Computed values

AsGeTi [P4/nmm]
functional: r2SCAN
shear modulus: 84 GPa
Young's modulus: 205 GPa

Ag6As6GdNaO24Sr4 [P1]
functional: r2SCAN
shear modulus: 26 GPa
Young's modulus: 69 GPa